Q: What does PET-OMat-S (machine-learned potential) give for Hf$_{2}$N$_{2}$Se (space group P6$_{3}$/mmc) (+0.75% biaxial strain parallel to (0001)) (remark: without LO-TO splitting)?
A: The ω$_{max}$(Γ) is 652 1/cm.

Q: What does HISS+SOC give for WHfVC$_{3}$ (space group P-3m1)?
A: The density of electronic states g(E) within roughly 0.4 eV on either side of the Fermi level is 0.301 states/eV per atom.

Task: estimate the DD-r2SCANH result for SnMgAs$_{2}$ (space group Pna2$_{1}$) (at the lattice parameters of MgGeAs$_{2}$).
Answer: calculated energy gap 2.02 eV

Task: estimate the PET-MAD-S 1.6 (machine-learned potential) result for Zn$_{2}$Pd$_{3}$Mg$_{3}$ (space group Immm).
Answer: VRH shear modulus G 35.39 GPa, VRH Young's modulus 93.76 GPa, Poisson's ratio (Voigt–Reuss–Hill average) 0.325, isotropic aggregate V$_{P}$ 4.399 km s⁻¹, speed of sound (shear waves, polycrystal) 2.241 km s⁻¹ and elastic Debye temperature θ$_{D}$ 300.5 K